Simulation summary

Crystal & Space group & Theory & Result \\
\hline
K2GeOS2 & C2/m & r2SCAN+rVV10 shifted to the HSE06 gap & refractive index at 589 nm (along b) 1.75; refractive index at 589 nm (at 59° from c) 1.86; refractive index at 589 nm (at 19° from a) 2.01 \\
In$_{5}$S$_{7}$ & C2/m & r²SCAN & energy of formation -0.67 eV per atom \\